DFT results

- Sr2Au2Al in No. 43: SOGGA N(E) within ~0.4 eV of E_F 0.577 states/eV per atom
- Ag4Sn2Se5 in C2/m, Ga substituting for Sn, 1 in 6: DFT (r2SCAN) N(E) within ~0.4 eV of E_F 0.413 states/eV per atom
- Zr3Ni4SiGe3 in No. 44: DFT (PBEsol) N(E) within ~0.4 eV of E_F 0.450 states/eV per atom, enthalpy of mixing ΔH_mix from the Immm end members Zr3Ni4Ge4 and Zr3Ni4Si4 12.81 meV atom⁻¹
- TiIr2Co3Al2 in P-4m2: DFT (PBEsol) N(E) within ~0.4 eV of E_F 0.750 states/eV per atom, degree of spin polarisation around E_F -42.72 %, maximum local spin moment 1.472 μB
- NbVAu10 in No. 12: PBEsol+SOC (remark: not the ground state; doubtful: the run may have ended in a false, metastable or unconverged electronic or spin state) N(E) within ~0.4 eV of E_F 0.799 states/eV per atom
- GeSiC in No. 8, phosphorus on the carbon site (PC) (site 1 of 2), 1/12 substitution: rev-vdW-DF2 N(E) within ~0.4 eV of E_F 0.127 states/eV per atom
- Ta4GaTe3SeS4 in No. 160: DFT (r2SCAN) N(E) within ~0.4 eV of E_F 0.447 states/eV per atom
- Mg2VO4 in No. 227, chlorine on the oxygen site (Cl_O), 1/16 substitution: DFT (PBEsol) N(E) within ~0.4 eV of E_F 0.361 states/eV per atom, degree of spin polarisation around E_F 99.74 %, total magnetic moment per cell 5 μB, maximum local spin moment 1.342 μB
- Ti5Ru4Ga in No. 123, aluminum on the gallium site (AlGa), 1/4 substitution: hybrid DFT (HSE06) N(E) within ~0.4 eV of E_F 0.347 states/eV per atom
- La2Au7Al3 in No. 10, lead on the aluminum site (PbAl) (next to 2 Al and 6 Au), 1/6 substitution: hybrid DFT (HSE06) N(E) within ~0.4 eV of E_F 0.349 states/eV per atom
- W6PtAl in No. 200: N12-SX N(E) within ~0.4 eV of E_F 0.275 states/eV per atom
- HfZrNbS6, two-dimensional (2D) nanosheet: DFT (PBEsol) N(E) within ~0.4 eV of E_F 0.397 states/eV per atom
- Sc10Ga3Sb3 in No. 189, neutral scandium on the gallium site (ScGa), cell size N_atoms = 32: hybrid DFT (HSE06) N(E) within ~0.4 eV of E_F 0.577 states/eV per atom
- Ti10B3C3Si4 in No. 10: DFT (LDA) N(E) within ~0.4 eV of E_F 0.338 states/eV per atom
- TiPdGe in No. 187, neutral germanium vacancy defect (VGe), cell size N_atoms = 36: optPBE-vdW N(E) within ~0.4 eV of E_F 0.730 states/eV per atom
- A15 Mo3Si, copper on the molybdenum site (CuMo), 1/24 substitution: DFT (LDA) N(E) within ~0.4 eV of E_F 0.513 states/eV per atom
- Zr2Nb in P4/nmm, neutral Zr vacancy (13-fold site), 24-atom cell: DFT (r2SCAN) N(E) within ~0.4 eV of E_F 1.341 states/eV per atom
- Ta2Pt3S2Se8 in No. 12: N12 N(E) within ~0.4 eV of E_F 0.316 states/eV per atom
- Ti5RhPd4 in No. 123: r2SCAN+SOC N(E) within ~0.4 eV of E_F 1.145 states/eV per atom
- ScHf2Rh4Zn in No. 166: hybrid DFT (HSE06) N(E) within ~0.4 eV of E_F 0.418 states/eV per atom
- Cs2RbTiF6 in No. 87, oxygen on the fluorine site (OF) (6-fold site), 1/18 substitution: DFT (PBEsol) N(E) within ~0.4 eV of E_F 0.336 states/eV per atom, degree of spin polarisation around E_F 88.90 %, total magnetic moment per cell 2 μB, maximum local spin moment 0.681 μB
- La2PdCu3Al4 in No. 21, silver on the copper site (AgCu) (4-fold site), 1/9 substitution: DFT (r2SCAN) N(E) within ~0.4 eV of E_F 0.602 states/eV per atom
- inverse perovskite Sc3InN: DFT (r2SCAN) N(E) within ~0.4 eV of E_F 0.459 states/eV per atom
- Al4HfZr2C6 in No. 160, indium on the aluminum site (InAl) (site 2 of 4), 1/16 substitution: optB88-vdW N(E) within ~0.4 eV of E_F 0.146 states/eV per atom